Computed values

r²SCAN predicts that Cd3Hg2Se5 (I-4m2) (+2% uniaxial strain along [100]) has an energy relative to the unstrained cell of 1.481 meV/atom and a uniaxial stress, positive in tension of 0.815 GPa.
PET-OMat-S (machine-learned potential) gives tetragonal Zn$_2$GeSiN$_4$ (I$\bar{4}$2m) (-3% [001] uniaxial strain) an energy relative to the unstrained cell of 5.842 meV/atom and a uniaxial stress, positive in tension of -5.531 GPa.
WC gives WO3 (P-421m) (+1.5% biaxial strain in the (001) plane, other dimensions held) an energy relative to the unstrained cell of 7.469 meV/atom and a mean in-plane stress, positive in tension of 5.409 GPa.
mBEEF gives tetragonal GaAl$_2$P$_2$As (I$\bar{4}$m2) ((001) in-plane biaxial strain of +4.5%) an energy relative to the unstrained cell of 35.05 meV/atom and a mean in-plane stress, positive in tension of 5.548 GPa.
PET-MAD-S 1.6 (machine-learned potential) predicts that chalcopyrite CuTlTe$_2$ ((001) in-plane biaxial strain of -1%) has an energy relative to the unstrained cell of 0.931 meV/atom and a mean in-plane stress, positive in tension of -0.470 GPa.
PBEsol gives monoclinic CuAlSTe (Cc) ((001) in-plane biaxial strain of +2%) an energy relative to the unstrained cell of 4.087 meV/atom and a mean in-plane stress, positive in tension of 1.463 GPa.
SCAN+rVV10 predicts that rhombohedral MgZnSe$_2$ (R$\bar{3}$m) ((10$\bar{1}$0) in-plane biaxial strain of -2.4%) has an energy relative to the unstrained cell of 10.93 meV/atom and a mean in-plane stress, positive in tension of -3.757 GPa.
PET-OMat-S (machine-learned potential) predicts that L21 ScCo$_2$Sn (+3% (001) biaxial strain, out-of-plane dimension fixed) has an energy relative to the unstrained cell of 24.92 meV/atom and a mean in-plane stress, positive in tension of 8.291 GPa.
PET-OMat-S (machine-learned potential) predicts that rhombohedral GaAl$_3$N$_4$ (R$\bar{3}$m) (+1.5% strain along the [1$\bar{1}$00] axis, no transverse cell relaxation) has an energy relative to the unstrained cell of 3.245 meV/atom and a uniaxial stress, positive in tension of 7.830 GPa.
PET-MAD-S 1.6 (machine-learned potential) gives trigonal Ga$_6$P$_2$AsSb$_3$ (P3m1) (+1.2% [0001] uniaxial strain) an energy relative to the unstrained cell of 1.181 meV/atom and a uniaxial stress, positive in tension of 1.312 GPa.
rMS-RPBEl predicts that hexagonal AlSb (P6$_3$/mmc) ((0001) in-plane biaxial strain of -1%) (remark: doubtful) has an energy relative to the unstrained cell of 1.265 meV/atom.
r²SCAN predicts that tetragonal scheelite BiVO$_4$ (I4$_1$/a) ((001) in-plane biaxial strain of -2%) has an energy relative to the unstrained cell of 7.674 meV/atom and a mean in-plane stress, positive in tension of -4.942 GPa.